Computed values

| Formula | Space group | System | Method | Remark | Hafnium-177 hyperfine interaction tensor eigenvalue closest to zero [MHz] | Intermediate-magnitude principal value of the ¹⁷⁷Hf hyperfine tensor [MHz] | Hafnium-177 hyperfine interaction tensor eigenvalue farthest from zero [MHz] |
|---|---|---|---|---|---|---|---|
| ordered Hf0.5Zr0.5O2 | No. 7 | point defect Y_Zr, polar orthorhombic phase, Hf and Zr in alternate (001) planes, charge 0, spin 1/2, about C1 symmetry, nucleus: Hf with 7 O at 2.03 to 2.28 Å, 4.53 Å from the atom with the most spin | HSE06 | a lower, rearranged state exists; the isotropic part lacks core polarization | -0.27 | -0.43 | 5.61 |